First-principles data

HSE06 on r²SCAN geometries predicts that a Ga atom (with a share of the trapped electrons; neighbours O at 1.91, 1.92 and 1.94 Å; nearest metal In at 2.69 Å; 1.72 Å from the defect) at an O vacancy holding one H (charge -1; as H on metal; the missing O was bonded to 3 In and 1 Ga; nearest metals In at 1.6 Å, Ga at 1.7 Å, In at 2.4 Å, In at 2.4 Å and Ga at 3.6 Å) in amorphous indium-gallium oxide (1:1 In:Ga) (remark: such values missed their lab check; a learned potential made the glass; metals trap two of the electrons, and in HSE06 such forms are almost never as stable as charge +1) has a ⁷¹Ga NMR quadrupolar coupling parameter C_Q of -15.7 MHz and an electric-field-gradient (EFG) asymmetry η of 0.77.
transition-state theory on ωB97M-V//r²SCAN+rVV10 gives the etch step (*Ge)3GeCl + HF(g) → (*Ge)2GeClF + *GeH (HF breaking the Ge-Ge back bond) on Ge(111) with one H on each top Ge atom (1.25 nm² cell) (remark: r2SCAN+rVV10 missed its lab check on barriers) a log10 of the reaction rate per free site (s⁻¹) from the gas at 1 Torr and 25 °C of -31.5, a log10 of the reaction rate per free site (s⁻¹) from the gas at 1 Torr and 250 °C of -16.8, a log10 of the reaction rate per free site (s⁻¹) from the gas at 1 Torr and 600 °C of -8.8, a log10(k/s⁻¹) from the adsorbed state at 25 °C of -26.2 and a log10(k/s⁻¹) from the adsorbed state at 250 °C of -9.9.
r²SCAN-D4//ωB97X-D3(BJ) predicts that RhF6 + SiH2I2 → RhF5I + SiH2FI (gas-phase ligand exchange) (remark: not checked against measurements; DFT didn't confirm the whole path) has a transition-state enthalpy at 298 K relative to the separated reactants, quartet path, step 2 of 2 of -112.7 kJ/mol.
PBEsol on HSE06 geometries predicts that a vacancy–Si defect pair (V_Ge–Si_Ge) in rutile GeO2 (P42/mnm, no. 136) (charge -3, spin 1/2, about C1 symmetry, nucleus: O with 1 Si at 1.80 Å and 2 Ge at 1.90 to 1.96 Å, 2.32 Å from the atom with the most spin) has an isotropic hyperfine interaction with the oxygen-17 nucleus of -19.5 MHz, a ¹⁷O dipolar hyperfine coupling T (A∥ = a_iso + 2T) of -23.9 MHz, an e²qQ/h for ¹⁷O of 5.16 MHz and a Voronoi spin population of the atom of 0.143 electrons.
PBEsol ΔSCF on r²SCAN+rVV10 geometries predicts that a surface O atom (bonded to H and 2 Al, and to Hf of the adsorbate; donating an H bond to O; 1.3 Å below the adsorbate-free surface's top heavy atom) beside intact adsorbed Hf(OtBu)4 on amorphous Al2O3 bearing 7.2 OH groups per square nanometer (coverage 0.45 per nm²) (remark: its lab check passed, but had no case like this; one small patch, and a learned potential made the glass; the surface is metastable, as it has a lower form; partly dissociated, with a bond stretched by over 18%; a bond of the surface opens) has an EB(O 1s) (adsorbate-free surface E_vac = 0, calibrated to one experimental line) of 537.20 eV and an O 1s binding energy shift relative to the substrate peak of 1.16 eV.
PBEsol on HSE06 geometries gives a Zr–Ca defect pair (Zr_Al–Ca_Al) in w-AlN (charge +1, spin 1/2, about C1 symmetry, nucleus: Al with 4 N at 1.85 to 1.90 Å, 1.9 Å from the atom with the most spin, the higher in isotropic coupling's size of 2 such) a ²⁷Al quadrupolar coupling constant of 5.21 MHz and a Voronoi spin population of the atom of -0.002 electrons.
HSE06 on r²SCAN+rVV10 geometries predicts that antipolar o-ZrO2 (Pbca) with uncompensated V_O on 3.12% of O sites (clamped to the polar phase's (111) plane at +2% biaxial strain, in its own lowest orientation, Zr32O62 cell) (remark: not checked against measurements) has a HOMO offset relative to the polar Pca2_1 film, with levels aligned at the anions of 0.10 eV and an anion-aligned conduction band edge, with the polar Pca21 film's conduction band edge as zero of -0.14 eV.
r²SCAN+rVV10 predicts that a shorted MIM capacitor with a wurtzite Ga0.67Sc0.33N(0001) dielectric and Pd(111) electrodes (8 cation planes thick, ordered alloy with zigzag chains of the rarer cation, fcc Pd strained to fit the film, abrupt single-domain model) (remark: this method missed its lab check; includes any change in the interface's bonding) has a Φn(P away from electrode) − Φn(P toward electrode) of 0.15 eV and an eff. screening length of 0.006 angstrom.
DFT-r2SCAN predicts that a H–Ge defect pair (H_i–Ge_Y) in C-type Y2O3 (charge +2, C1 symmetry, atom: the defect's H, with 1 O and 3 Y as neighbours) has an on-site force constant along the stiffest axis (all other atoms fixed) of 38.2 eV/Å², an intermediate principal value of the onsite force-constant tensor Φii (all other atoms clamped) of 3.22 eV/Å², an on-site force constant along the softest direction (all other atoms fixed) of 2.81 eV/Å² and a harmonic ZPE(H) − ZPE(D) of 89 meV.
optB86b-vdW on r²SCAN geometries gives Zr on Ti's site in Ti2N (P42/mnm) (remark: not checked against measurements) a defect formation energy of dissolved Zr, chemical potentials fixed by bulk Zr and bulk Ti of 0.55 eV.
r²SCAN with half a core hole predicts that an O atom (neighbours In at 2.12 Å (which has 6 O), In at 2.15 Å (4 O), In at 2.22 Å (6 O), In at 2.33 Å (5 O); 2.38 Å from the defect) at an O vacancy (charge 0; the missing O was bonded to 4 In; nearest metals In at 1.6 Å, In at 1.9 Å, In at 2.0 Å, In at 2.7 Å and In at 3.6 Å) in non-crystalline In–Ga–Zn oxide with [In]:[Ga]:[Zn] = 4:1:1 (1 eV broadening, energy scale calibrated to ZnO's measured peak) (remark: not checked against measurements; a learned potential made the glass) has a cross section at the 1st of 2 maxima in the O K-edge NEXAFS spectrum of 0.89 Mb and a σ_peak (O K-edge, 2nd of 2 peaks) of 1.31 Mb.
r²SCAN+rVV10 on r²SCAN geometries predicts that the recoil ejection of Si(OH) from the surface of α-quartz SiO2(10-10) with 7.6 vicinal silanols per nm² (kick along the outward normal to the group Si(OH) as a whole, which has 3 Si-O bonds to the surface and whose Si lies 1.35 Å below the highest atom, 1.31 nm² cell at 0 K) (remark: not checked against measurements) has a ΔE for removal of neutral Si(OH) to infinity (all atoms frozen) of 16.71 eV.